LC-ωPBE-D3(BJ)/SMD//B3LYP-D4 gives Hf-O bond breaking by F⁻(aq) in HfO2 modeled as a Hf(OH)3-OHf(OH)3 cluster (3 additional explicit water molecules, 1 M etchant, pathway in which the metal first binds the incoming group) (remark: this method missed its lab check; the change with temperature is unreliable; the metal has fewer neighbors than in many solids, so may react far more easily than its film; the metal may hold too few waters; ωB97M-V's barriers on metals are below measured ones; forms with a further bridge, which can be much lower, were left out) a common logarithm of the transition-state theory (TST) rate per bond per second in 1 molar etchant at 80 °C of 5.0.
r2SCAN + T-matrix and Boltzmann transport predicts that interstitial Au in 3C-SiC (F-43m) (charge +1, no free-carrier scattering) (remark: this method missed its lab check on dopants that give free carriers; the defect's scattering is probably a little low; rough, as it's largely extrapolated to long waves) has a phonon heat conductivity for 1 × 10²¹ defects per cubic centimeter at 300 K of 32.2 W m-1 K-1.
r2SCAN+rVV10 gives RuCpEt(CO)2 adsorbed on hydroxylated α-Al2O3(0001), with 15.3 bridging OH per nm² (undissociated, 0.73 molecules/nm²) a substrate deformation energy E_def,sub of 0.05 eV, an energy cost of distorting the adsorbate from its free geometry to its adsorbed geometry of 0.02 eV, a ΔE_int of the deformed adsorbate and slab of -0.92 eV and a non-local van der Waals contribution to the adsorption energy of -0.48 eV.
HSE06 (partly with r2SCAN force constants) + T-matrix and Boltzmann transport predicts that a copper-on-indium substitution (CuIn) in cubic In2O3 (1×10²⁰ cm⁻³ of neutral defects at In(S6) sites, each with 2 unpaired electrons) (remark: the same calculation in r2SCAN missed its lab check; leaves out scattering by the defect's spin or reorientation) has a mean defect-induced phonon scattering rate at 0.5 THz of 0.0090 ns⁻¹, a mean defect-induced phonon scattering rate at 1 THz of 0.13 ns⁻¹, a mean defect-induced phonon scattering rate at 1.5 THz of 0.59 ns⁻¹, a mean defect-induced phonon scattering rate at 2 THz of 1.8 ns⁻¹, a mean defect-induced phonon scattering rate at 3 THz of 20 ns⁻¹ and a mean defect-induced phonon scattering rate at 4 THz of 31 ns⁻¹.